compound  symmetry  system  functional  result
hexagonal BaSi<sub>2</sub> (barium silicide)  P6/mmm  (11-20)-oriented surface, 4.1-Å-thick slab  DFT-LDA  mean density of states in a window of roughly ±0.2 eV centred on E<sub>F</sub> 0.392 states/eV per atom
hexagonal MoSiC<sub>2</sub>  P6<sub>3</sub>mc  (11-20)-oriented surface, 4.6-Å-thick slab  DFT-LDA  theoretical band-gap energy 0.00 eV
cubic HgBa  Pm-3m  Al substitutional on Hg, 1 of 16 replaced  DFT (PBE)  ΔE<sub>sub</sub> 0.95 eV
orthorhombic Sb<sub>3</sub>N<sub>5</sub>  Cmcm  -  SevenNet-l3i5 (machine-learned potential)  volume per atom 14.1 Å^3/atom